{"formula": "Ga2In3BAsSb5", "sg": "Pmm2", "xc": "BEEF-vdW", "remark": "doubtful: it includes the strain energy of another functional's geometry", "formation energy [eV/atom]": 0.0}
{"formula": "PdCrO4", "sg": "I41md", "xc": "DFT-r2SCAN", "formation energy [eV/atom]": -1.3}
{"formula": "CaY2Zn2", "sg": "P4/mbm", "xc": "PET-OMAD-S (machine-learned potential)", "formation energy [eV/atom]": -0.2}
{"formula": "cubic intermetallic RuRhAl2", "sg": "Fm-3m, #225", "xc": "MACE-MPA-0 (machine-learned potential)", "formation energy [eV/atom]": -0.9}